DFT results

r2SCAN+rVV10 gives an orthorhombic AuSn<sub>4</sub>(001)/rhombohedral PtTe(0001) stack a separation work of 0.640 J m⁻², a closest atomic contact across the interface of 3.17 angstrom and a contact potential across the interface of -0.514 eV.